compound	symmetry	case	theory	electron affinity [eV]
Ba5TeSe4	Immm	(001) surface, ending in half a plane of BaTe over Se, from the bulk band edges	HSE	2.68